{"compound": "rhombohedral Sc3Zr5N8 (scandium zirconium nitride)", "space_group": "R-3m", "system": "O substitutional on N (O_N) (next to 3 Sc and 3 Zr), 1/16 substitution", "method": "HSE", "average DOS within approximately ±0.4 eV of the Fermi level [states/eV per atom]": 0.232}
{"compound": "monoclinic CdAs2 (cadmium arsenide)", "space_group": "P21/c", "system": "(001) slab, 8.2 Å thick film", "method": "r²SCAN", "surface formation energy [J m⁻²]": 0.47}
{"compound": "TiNiSb", "space_group": "F-43m", "system": "(110) surface, 6.2 Å film", "method": "HSE", "average DOS within approximately ±0.2 eV of the Fermi level [states/eV per atom]": 0.552}
{"compound": "orthorhombic PbO2 (lead oxide)", "space_group": "Pnma", "system": "Mn substitutional on Pb (Mn_Pb), 1/8 substitution", "method": "r²SCAN", "average DOS within approximately ±0.4 eV of the Fermi level [states/eV per atom]": 0.119, "electron spin polarization in an energy window around E_F [%]": 66.70, "net spin magnetization integrated over the cell [μ_B]": 2.973, "max. atomic spin moment m_s [μ_B]": 2.535}
{"compound": "Sc3Co2Pd", "space_group": "P4/mmm", "system": "(110) surface, 6.7 Å film", "method": "BEEF-vdW", "electron spin polarization in an energy window around E_F [%]": -20.70, "max. atomic spin moment m_s [μ_B]": 0.750}
{"compound": "rhombohedral LaNiO3 (lanthanum nickel oxide)", "space_group": "R-3c", "system": "Pd substitutional on Ni (Pd_Ni), 1/8 substitution", "method": "HSE", "average DOS within approximately ±0.4 eV of the Fermi level [states/eV per atom]": 0.213}
{"compound": "hexagonal intermetallic Zr3PtCu2Al3", "space_group": "P-62m", "method": "r²SCAN", "average DOS within approximately ±0.2 eV of the Fermi level [states/eV per atom]": 0.444}
{"compound": "hexagonal RbScTe2 (rubidium scandium telluride)", "space_group": "P63/mmc", "system": "(11-20) slab, 4.3 Å thick film", "method": "GAM", "ionization potential [eV]": 4.63}
{"compound": "post-perovskite CaSnO3(110) slab", "system": "9.0 Å thick film", "method": "r2SCAN+D3(BJ)-ATM", "surface formation energy [J m⁻²]": 1.87}
{"compound": "Ga2AlP2Sb", "space_group": "Imm2", "system": "(010) surface, 12.0 Å film", "method": "GGA-PBEsol", "surface formation energy [J m⁻²]": 0.83}
{"compound": "monoclinic K2Na2ThO4 (potassium sodium thorium oxide)", "space_group": "C2/m", "method": "r²SCAN", "calculated E_g [eV]": 2.43}
{"compound": "PbSe2", "space_group": "I4/mcm", "system": "Ir substituting for Pb, 1 in 8", "method": "DFT-LDA", "remark": "doubtful: it includes the strain energy of another functional's geometry", "substitution energy [eV]": 1.83}